Calculated properties

We ran PBEsol on BaTiO3 in Amm2 (+1% uniaxial strain along [010]) and found that its direction-averaged hole mass m_h (harmonic mean) is 1.221 m_e, its elastic strain energy is 0.732 meV per atom and its uniaxial stress σ (positive in tension) is 2.072 GPa.

When Ga3Al3N5As in Cm, monoclinic ((010) biaxial strain, ε = -1%) is calculated with PET-OMat-S (machine-learned potential), the mean atomic volume is 12.6 Å3/atom.

We ran PBE on HfZrTi2O8 in Pm, monoclinic (ε_biax = +1.6% in the (001) plane, all other strains zero) and found that its theoretical E_g is 3.18 eV.

When AuIn2 in Fm-3m is calculated with r2SCAN+D3(BJ), the average DOS within approximately ±0.2 eV of the Fermi level is 0.327 states/eV per atom and the Fermi velocity averaged over the Fermi surface is 12.04 10⁵ m/s.

We ran PBE+U on MnCoSi2O6 in C2/c, monoclinic and found that its net magnetic moment μ is 0.00 Bohr magnetons per atom.

When Na3Co4Si4 in I-43m is calculated with PBE, the length of lattice vector a is 7.045 angstrom.

When a 2D sheet of germanium monoxide (GeO) is calculated with PBEsol, the EA is 3.50 eV.

When spinel ZnSc2O4 is calculated with LDA, the mean atomic volume is 11.4 Å3/atom.